compound	case	functional	remark	adsorption energy (negative if bound) [eV]
Ir(C2H4)2(acac) on Ir(211) with 4.4 Al atoms nm⁻² preadsorbed	1.82 nm² cell, acac: acetylacetonate	optB88-vdW//rev-vdW-DF2	the same calculation in rev-vdW-DF2 missed its lab check on clean surfaces; an adsorbed state may be short-lived	-3.60